Computed values

Q: What does DFT-HSE06 give for W_Ga in rhombohedral GaInZnO4 (space group No. 160)?
A: The 0–0 transition energy for hole capture starting from charge state +2 is 2.09 eV, the Franck-Condon shift dFC for capture of a hole by a center of charge +2 is 1.00 eV, the mean phonon energy of the q → q + 1 hole-capture transition with q = +2 is 83 meV, the S (Huang–Rhys, lower bound) for h⁺ capture at q = +2 is 12.0, the crossing-point barrier for nonradiative multiphonon hole capture by the center in charge state +2 is 0.30 eV and the luminescence peak if a centre of charge +2 captures a hole radiatively is 1.09 eV.